Simulation summary

HSE gives a (010) slab of Sn2SrCs2Se4 (#12) (6.3 Å slab) (remark: doubtful: the cells may differ in a second way, such as a distortion that only some of them made, so their differences needn't come from the stated change) a calculated Eg (direct) of 2.349 eV.
HSE predicts that a (110) slab of HgRb2O2 (#139) (5.8 Å slab) has a calculated Eg (direct) of 3.405 eV.
HSE predicts that a (001) slab of bismuth oxyselenide (Bi2O2Se) (#15) (8.6 Å slab) has a calculated Eg (direct) of 2.848 eV.
HSE06+D3 gives a 2D sheet of ordered PtS1.5Se0.5 (#8) (2 layers thick) a calculated Eg (direct) of 1.959 eV.